With SCAN0, we obtain for orthorhombic SrMg₂O₃ [Immm, No. 71] a calculated smallest direct gap of 6.106 eV.
With PET-OMat-S (machine-learned potential), we obtain for tetragonal triuranium silicide an energy relative to the Fmmm structure of 2.03 meV/atom.
With AM05, we obtain for tetragonal MgPd₂Ag [P4/mmm, No. 123] an elastic Debye temperature of 292.3 K.
With DFT (PBEsol), we obtain for rhombohedral In₇PN₄Sb₂ [R3m, No. 160] a density of states within about 0.4 eV of the Fermi level of 0.252 states/eV per atom.
With DFT (LDA), we obtain for trigonal NbMoTe₄ [P3̄m1, No. 164] (+2% biaxial strain in the (0001) plane) a density of states within about 0.4 eV of the Fermi level of 0.470 states/eV per atom.
With MACE-MPA-0 (machine-learned potential), we obtain for rhombohedral SrHfSb₂ [R3̄m, No. 166] an elastic constant C44 of 42.96 GPa, a Poisson's ratio (Hill average) of 0.248, a longitudinal speed of sound in a polycrystal of 3.662 km/s, a transverse speed of sound in a polycrystal of 2.119 km/s and an elastic Debye temperature of 224.6 K.
With DFT (PBEsol), we obtain for trigonal Ga₃Al₃N₄Sb₂ [P3m1, No. 156] a density of states within about 0.4 eV of the Fermi level of 0.197 states/eV per atom.
With DFT (r2SCAN), we obtain for Mn5Si3 [P63/mcm] (+1% biaxial strain in the (0001) plane, other dimensions held) a mean distance to the nearest neighbour of 2.302 Å, a shortest distance from Mn to its first shell of neighbours of 2.264 Å and a longest distance from Mn to its first shell of neighbours of 2.855 Å.
With GFN1-xTB (tight binding), we obtain for trigonal TaWZr₂S₈ [P3m1, No. 156] (remark: doubtful: it relaxed to a cell whose proportions differ from the given one's by over 8%) a volume of 19 Å³/atom.
Calculations on cubic Ti₆Cd₂C [Fm3̄m, No. 225] with MACE-MPA-0 (machine-learned potential) yield a shear modulus (Hill average) of 43.38 GPa, a Young's modulus (Hill average) of 115.5 GPa, an elastic constant C11 of 141.2 GPa, an elastic constant C12 of 100.6 GPa, an elastic constant C44 of 71.76 GPa and a Poisson's ratio (Hill average) of 0.331.
Calculations on rhombohedral In₄Ga₃P₆Sb [R3m, No. 160] (on the lattice of In4Ga3As6Sb) with r2SCAN+SOC (remark: doubtful: so small a gap may close between the k-points) yield a calculated band gap of 0.0 eV.
With DFT (r2SCAN), we obtain for rhombohedral Cd₄ZnS₅ [R3m, No. 160] (+2.4% biaxial strain in the (0001) plane) a strain normal to the (0001) plane of -1.996 %.
With DFT (r2SCAN), we obtain for orthorhombic Na₂MgIBr₃ [Immm, No. 71] (at 1.5 GPa) a volume of 30 Å³/atom.
With DFT (PBEsol), we obtain for tetragonal NbW₈ [I4/mmm, No. 139] (-1.5% biaxial strain in the (001) plane) a density of states within about 0.2 eV of the Fermi level of 0.401 states/eV per atom, an energy relative to the unstrained cell of 13.48 meV/atom and a mean in-plane stress, positive in tension of -8.975 GPa.
Calculations on tetragonal Ti₂MnIr₂NiAl₂ [P4̄m2, No. 115] with DFT (PBEsol) yield an elastic constant C33 of 301.3 GPa, an elastic constant C44 of 127.1 GPa, a Poisson's ratio (Hill average) of 0.306, a longitudinal speed of sound in a polycrystal of 5.883 km/s, a transverse speed of sound in a polycrystal of 3.112 km/s and an elastic Debye temperature of 438.1 K.
Calculations on rhombohedral CdInSbS [R3m, No. 160] with BEEF-vdW yield a calculated band gap of 0.0 eV.
Calculations on B-tantalum pentoxide (-4.5% uniaxial strain along [100]) with GW (G0W0@r2SCAN) yield a calculated band gap of 5.0 eV. In the lab, unstrained Ta2O5 (orthorhombic) shows a band gap of 4.1 eV.
Calculations on In5AlAs4Sb2 [Pmm2] (+5.4% shear strain between [010] and [100]) with hybrid DFT (HSE06) yield a calculated smallest direct gap of 0.179 eV.
Calculations on Ti2NbN3 [Immm] (-2% biaxial strain in the (010) plane) with DFT (PBEsol) yield a volume of 9 Å³/atom.
With vdW-DF-cx, we obtain for orthorhombic Nb₆Cr₅Ni [Immm, No. 71] a density of states within about 0.4 eV of the Fermi level of 0.958 states/eV per atom.
Calculations on monoclinic Ni₂AgAl₅ [P2, No. 3] with EAM (force field) yield a lowest optical phonon at the zone centre (negative if imaginary) of 93.05 cm⁻¹.
Calculations on tetragonal RbF₅ [I4₁/amd, No. 141] with PET-MAD-S 1.6 (machine-learned potential) (remark: doubtful: it relaxed to a cell whose proportions differ from the given one's by over 8%; without LO-TO splitting) yield a top optical phonon of 636 cm-1.
Calculations on monoclinic TaNbN₂ [Cm, No. 8] with WC yield a density of states within about 0.2 eV of the Fermi level of 0.270 states/eV per atom.
With DFT (r2SCAN), we obtain for tetragonal ScHfAs [P4/nmm, No. 129] (on the lattice of ScHfSb) a density of states within about 0.2 eV of the Fermi level of 0.795 states/eV per atom, a shear modulus (Hill average) of 38.92 GPa, a Young's modulus (Hill average) of 95.01 GPa, an elastic constant C11 of 91.96 GPa, an elastic constant C12 of 42.00 GPa and an elastic constant C13 of 31.59 GPa.